rVV10 predicts that a free-standing 2D crystal of magnesium molybdate (MgMoO<sub>4</sub>) in C2/c (1 layer) has a cleavage energy E<sub>cl</sub> of 0.43 J m-2. r²SCAN+D3(BJ) predicts that a free-standing 2D crystal of ordered SnS<sub>0.5</sub>Se<sub>1.5</sub> in P-1 (2 layers) has a cleavage energy E<sub>cl</sub> of 0.28 J m-2. MACE-MPA-0+D3(BJ) (machine-learned potential) predicts that a free-standing 2D crystal of ordered GaSe<sub>0.5</sub>S<sub>0.5</sub> in R3m (3 layers) has a cleavage energy E<sub>cl</sub> of 0.33 J m-2. rVV10 gives a free-standing 2D crystal of Br2 Cl1 In1 in C2 (2 layers) a cleavage energy E<sub>cl</sub> of 0.24 J m-2. rev-vdW-DF2 gives a free-standing 2D crystal of At1 La1 O1 in P4/nmm (1 layer) a cleavage energy E<sub>cl</sub> of 0.24 J m-2. rev-vdW-DF2 predicts that a sheet of CdCl2 in R-3m (1 layer) has a cleavage energy E<sub>cl</sub> of 0.19 J m-2. DFT (LDA) gives a free-standing 2D crystal of MnSnSe<sub>4</sub> (manganese tin selenide) in C2/m (2 layers) a cleavage energy E<sub>cl</sub> of 0.33 J m-2. PET-MAD-S 1.6+D3(BJ) (machine-learned potential) gives a free-standing 2D crystal of HfZr<sub>2</sub>S<sub>6</sub> (hafnium zirconium sulfide) in P-31m (2 layers) a cleavage energy E<sub>cl</sub> of 0.36 J m-2. rev-vdW-DF2 predicts that a free-standing 2D crystal of ordered GaTe<sub>0.5</sub>S<sub>0.5</sub> in P-3m1 (2 layers) has a cleavage energy E<sub>cl</sub> of 0.25 J m-2. r²SCAN+D3(BJ) predicts that a free-standing 2D crystal of ordered In<sub>0.5</sub>Ga<sub>0.5</sub>S<sub>0.5</sub>Se<sub>0.5</sub> in P3m1 (2 layers) has a cleavage energy E<sub>cl</sub> of 0.27 J m-2. r²SCAN+D3(BJ) gives a free-standing 2D crystal of Mo3ReS10Ta in Cm, monoclinic (1 layer) a cleavage energy E<sub>cl</sub> of 0.45 J m-2. PET-OMAD-S+D3(BJ) (machine-learned potential) predicts that a free-standing 2D crystal of ordered In<sub>0.5</sub>Ga<sub>0.5</sub>Se<sub>0.75</sub>Te<sub>0.25</sub> in Pm (1 layer) has a cleavage energy E<sub>cl</sub> of 0.44 J m-2. vdW-DF-cx gives a free-standing 2D crystal of LiZnCl<sub>3</sub> (lithium zinc chloride) in C2/m (1 layer) a cleavage energy E<sub>cl</sub> of 0.28 J m-2. rVV10 gives a free-standing 2D crystal of As1 P1 in P2<sub>1</sub>/m (3 layers) a cleavage energy E<sub>cl</sub> of 0.40 J m-2. rVV10 gives a free-standing 2D crystal of ZrSnPtS<sub>6</sub> (zirconium tin platinum sulfide) in Cm (2 layers) a cleavage energy E<sub>cl</sub> of 0.41 J m-2. r²SCAN+D3(BJ) gives a free-standing 2D crystal of Hf1 S2 Se2 Ta1 in Cm (2 layers) a cleavage energy E<sub>cl</sub> of 0.42 J m-2. DFT (LDA) gives a free-standing 2D crystal of At2 Br1 in C2 (1 layer) a cleavage energy E<sub>cl</sub> of 0.17 J m-2. r²SCAN+D3(BJ) predicts that a free-standing 2D crystal of ZrSn<sub>3</sub>Se<sub>8</sub> (zirconium tin selenide) in P2/m (2 layers) has a cleavage energy E<sub>cl</sub> of 0.32 J m-2. r²SCAN+rVV10 predicts that a free-standing 2D crystal of ordered In<sub>0.5</sub>Al<sub>0.5</sub>Cl<sub>3</sub> in C2 (4 layers) has a cleavage energy E<sub>cl</sub> of 0.20 J m-2. rVV10 predicts that a sheet of BiAsSe3 in R3m (1 layer) has a cleavage energy E<sub>cl</sub> of 0.44 J m-2. HSE06+D3 gives a free-standing 2D crystal of arsenic trioxide (As<sub>2</sub>O<sub>3</sub>) in C2 (4 layers) a cleavage energy E<sub>cl</sub> of 0.16 J m-2. HSE06+D3 predicts that a sheet of RhTeBr in P21/m (4 layers) has a cleavage energy E<sub>cl</sub> of 0.28 J m-2. rVV10 predicts that a sheet of Tl2ReBr6 in C2/m (1 layer) (remark: not the ground state) has a cleavage energy E<sub>cl</sub> of 0.28 J m-2. HSE06+D3 gives a sheet of InGaSTe in P-3m1 (2 layers) a cleavage energy E<sub>cl</sub> of 0.22 J m-2.